DFT results

Formula & Space group & System & Theory & Remark & Lowest optical phonon frequency at Γ (imaginary shown as negative) [cm⁻¹] \\
\hline
AgPbAlTe3 & Cm & - & PET-OMat-S+D3(BJ) (machine-learned potential) & - & 23.09 \\
MgBi2Te4 & R-3m, no. 166 & +2.4% shear strain between [0001] and [1-100] & SevenNet-l3i5+D3(BJ) (machine-learned potential) & - & 30.30 \\
BaIrF6 & R-3m, no. 166 & +1.5% biaxial strain in the (11-20) plane & r2SCAN & doubtful: the cells may be in different spin or electronic states, so their differences needn't come from the stated change & -301.5 \\
CaCd3O4 & Pmmm, no. 47 & - & HSE06 & - & 100.8 \\
LaTi2In3 & P4/mmm, no. 123 & - & PBEsol & - & 73.32 \\
RbMg4SbBi2 & P4/mmm, no. 123 & - & LDA & - & 43.23 \\
Zr2NiIn & P4/mmm & - & r2SCAN & - & 91.19 \\
YCu2Pb & Fm-3m & - & LDA & - & 110.7 \\